Crystal, Symmetry, Case, Method, Remark, Result
VPd2Cu, Fmmm, "Mn substituting for V, 1 in 8", r2SCAN+rVV10, -, density of electronic states g(E) within roughly 0.4 eV on either side of the Fermi level 0.656 states/eV per atom; electron spin polarization in an energy window around EF -5.43 %; net spin magnetic moment per cell 2.12 μ_B; largest on-site spin moment 4.192 μ_B
Nb4AuSiC2, P-6m2, -, HSE06, -, density of electronic states g(E) within roughly 0.4 eV on either side of the Fermi level 0.366 states/eV per atom
Hf4C2AsS, P-6m2, -, HSE06, -, density of electronic states g(E) within roughly 0.4 eV on either side of the Fermi level 0.279 states/eV per atom
Pd2Ge, I4/mmm, "Bi incorporated on the Ge sublattice, on 1 of 8 sublattice sites", r2SCAN-L, -, density of electronic states g(E) within roughly 0.4 eV on either side of the Fermi level 0.391 states/eV per atom
VCuGa2, P4/mmm, "neutral V-on-Cu antisite, 32-atom cell", AM05, -, density of electronic states g(E) within roughly 0.4 eV on either side of the Fermi level 0.516 states/eV per atom
Ti3Cr2Si3, P6_3/mcm, -, HSE06, "doubtful: the average over energy may be far from the value at the Fermi level itself, and can even change the other way", density of electronic states g(E) within roughly 0.4 eV on either side of the Fermi level 0.438 states/eV per atom
Pt5NiGe4, Amm2, -, r2SCAN, -, density of electronic states g(E) within roughly 0.4 eV on either side of the Fermi level 0.398 states/eV per atom
CoAlF6, R-3, -, r2SCAN, "doubtful: the run may have ended in a false, metastable or unconverged electronic or spin state", density of electronic states g(E) within roughly 0.4 eV on either side of the Fermi level 0.346 states/eV per atom; electron spin polarization in an energy window around EF -100 %; largest on-site spin moment 3.229 μ_B
SnMoTe4, P-6m2, -, HSE06, doubtful, density of electronic states g(E) within roughly 0.4 eV on either side of the Fermi level 0.323 states/eV per atom
YCoAl5, P4/mmm, "Cd incorporated on the Al sublattice (12-fold site), on 1 of 20 sublattice sites", HSE06, "doubtful: the k-mesh, or the interpolation on it, may be too coarse", density of electronic states g(E) within roughly 0.4 eV on either side of the Fermi level 0.222 states/eV per atom
Y5Si3, Fmmm, "Ge incorporated on the Si sublattice (10-fold site), on 1 of 12 sublattice sites", r2SCAN, -, density of electronic states g(E) within roughly 0.4 eV on either side of the Fermi level 0.972 states/eV per atom
Ni3Sn-type Mn3Sn, -, "Ge incorporated on the Sn sublattice, on 1 of 6 sublattice sites", HSE06, -, density of electronic states g(E) within roughly 0.4 eV on either side of the Fermi level 0.505 states/eV per atom; electron spin polarization in an energy window around EF -56.64 %; net spin magnetic moment per cell 72.88 μ_B; largest on-site spin moment 4.130 μ_B
GeSi6C6Sn, Cm, "neutral antisite C on the Si sublattice (site 1 of 6), 28-site supercell", HSE06, -, density of electronic states g(E) within roughly 0.4 eV on either side of the Fermi level 0.067 states/eV per atom
CaFeCoC2, I-4m2, "Sr incorporated on the Ca sublattice, on 1 of 5 sublattice sites", PBEsol, -, density of electronic states g(E) within roughly 0.4 eV on either side of the Fermi level 0.424 states/eV per atom
MgSc3S, Pm-3m, "Se substituting for S, 25% Se", PBEsol, -, density of electronic states g(E) within roughly 0.4 eV on either side of the Fermi level 0.899 states/eV per atom
Hf2MoPd, Fm-3m, "neutral antisite Hf on the Mo sublattice, 32-site supercell", HSE06, -, density of electronic states g(E) within roughly 0.4 eV on either side of the Fermi level 0.471 states/eV per atom